Q: What does r2SCAN+rVV10 give for an unsupported (110) nanosheet comprising 16 cationic layers of m-ZrO2 (P21/c) (bare) (remark: the same calculation in HSE06 missed its lab check; the k-mesh can miss a band edge)?
A: The average bulk-referenced IP of the two surfaces is 6.12 eV.

Task: estimate the r2SCAN+rVV10 result for a freestanding (111)-oriented HfO2 thin film 8 cation layers thick, cut from the ferroelectric orthorhombic Pca2_1 phase (polar axis c, in-plane lattice relaxed, with areas as cut, bare) (remark: not checked against measurements; the k-mesh can miss a band edge).
Answer: ionization energy I at the face with positive polarization charge 3.48 eV, E_vac − E_VBM at the negative polar surface 7.31 eV, EA (positive polar face) 2.16 eV, Eea (negatively polarised face) 5.98 eV and computed energy gap (counting any surface states) 1.32 eV